Computed values

1. (100) Ir3V surface (I4/mmm), 5.7 Å film: PBEsol calculated band gap 0.0 eV